{"formula": "O15Sb4Zn5", "sg": "P3c1, trigonal", "xc": "r2SCAN meta-GGA", "bulk elastic modulus [GPa]": 191}
{"formula": "AgNiVO4 (silver nickel vanadium oxide)", "sg": "P4_122, tetragonal", "xc": "r2SCAN meta-GGA", "bulk elastic modulus [GPa]": 150}
{"formula": "ScMn2", "sg": "Cmcm", "xc": "r2SCAN meta-GGA", "bulk elastic modulus [GPa]": 66}
{"formula": "potassium dihydrogen vanadate (KVO2(OH)2)", "sg": "Fdd2, orthorhombic", "xc": "r2SCAN meta-GGA", "bulk elastic modulus [GPa]": 26}